- In4La3Ge [I4/mcm]: r2SCAN meta-GGA main component V_zz of the EFG tensor at In 6.18 ×10²¹ V/m², η of the EFG at In 0.60, magnitude of the In quadrupole coupling constant 115 MHz, highest-frequency In NQR line 18.7 MHz, main component V_zz of the EFG tensor at Ge 1.08 ×10²¹ V/m², η of the EFG at Ge 0.00
- AgNa2RbBr4 [Cmcm]: r²SCAN+rVV10 main component V_zz of the EFG tensor at Rb -0.55 ×10²¹ V/m², η of the EFG at Rb 0.54, magnitude of the Rb quadrupole coupling constant 1.76 MHz, highest-frequency Rb NQR line 0.924 MHz, main component V_zz of the EFG tensor at Na 0.37 ×10²¹ V/m², η of the EFG at Na 0.33